First-principles data

| Compound | Symmetry | Case | Method | Result |
|---|---|---|---|---|
| In4GaPAs4 | I-4m2 | - | MACE-MPA-0 (machine-learned potential) | bulk modulus 57 GPa |
| ferroelectric lithium metaniobate (11-20) | - | 5.1 Å slab | DFT (PBEsol) | mean distance to the nearest neighbour 1.853 Å; distance between the film's outermost nuclei 4.730 Å; shortest distance between two atoms 1.785 Å |